Calculated properties

When Sc2BaAs2 in I4/mmm, tetragonal is calculated with PET-OMat-S (machine-learned potential), the E_form is -1.06 eV/atom.

We ran rVV10 on AsNF2 in Cmc21, orthorhombic and found that its mean atomic volume is 15.2 Å3/atom.